DFT results

- orthorhombic Al₂NP (space group #31), at 3 gigapascals: r2SCAN (remark: without LO-TO splitting) highest Γ-point phonon frequency 656 cm⁻¹
- CaGeP2 (space group I-42d): r2SCAN (remark: without LO-TO splitting) highest Γ-point phonon frequency 401 cm⁻¹
- trigonal In₄B₂As₃Sb₃ (space group #156), lattice fixed to that of Ga₄B₂As₃Sb₃: PBEsol (remark: without LO-TO splitting) highest Γ-point phonon frequency 648 cm⁻¹
- orthorhombic Hf₃CP₂ (space group #71): MACE-MPA-0 (machine-learned potential) (remark: without LO-TO splitting) highest Γ-point phonon frequency 423 cm⁻¹
- K3AgTe (space group P63/m): HSE06 (remark: without LO-TO splitting) highest Γ-point phonon frequency 210 cm⁻¹
- rhombohedral Pb₂SnCl₆ (space group #166): vdW-DF3-opt1 (remark: without LO-TO splitting) highest Γ-point phonon frequency 201 cm⁻¹
- MoC (space group Cmcm): HSE06 (remark: without LO-TO splitting) highest Γ-point phonon frequency 564 cm⁻¹
- orthorhombic ZrSi₂C₃ (space group #44): SevenNet-0 (machine-learned potential) (remark: without LO-TO splitting) highest Γ-point phonon frequency 777 cm⁻¹